Calculated properties

- Cu2ZnSiSeS3 (space group Cm): r2SCAN C11 146 GPa, C12 42.6 GPa, C13 67.6 GPa, C22 137 GPa, C23 68.3 GPa, C33 113 GPa
- La9In3C2 (space group P-3m1): r2SCAN C11 85.7 GPa, C12 23.7 GPa, C13 22.9 GPa, C33 87.9 GPa, C44 30.8 GPa, C14 -0.1 GPa
- CoSbSe (space group Pmn21): r2SCAN C11 189 GPa, C12 80.5 GPa, C13 43.9 GPa, C22 196 GPa, C23 56.4 GPa, C33 248 GPa
- SrBiO(AsO4) (space group P-1): r2SCAN C44 29.2 GPa, C55 39.9 GPa, C66 26.5 GPa, C14 -0.2 GPa, C15 -0.3 GPa, C16 13.3 GPa
- Pt4Zn3Al (space group I4/mmm): r2SCAN C11 292 GPa, C12 164 GPa, C13 157 GPa, C33 264 GPa, C44 84.4 GPa, C66 126 GPa
- LaRh5As2 (space group Immm): r2SCAN C11 237 GPa, C12 117 GPa, C13 127 GPa, C22 347 GPa, C23 140 GPa, C33 264 GPa
- Pt6Si5 (space group P21/m): r2SCAN C44 75.5 GPa, C55 77.6 GPa, C66 89.7 GPa, C15 -17.2 GPa, C25 1.8 GPa, C35 -20.1 GPa
- Sr3Ga2N4 (space group Pnna): r2SCAN C11 172 GPa, C12 61.6 GPa, C13 64.0 GPa, C22 181 GPa, C23 32.5 GPa, C33 143 GPa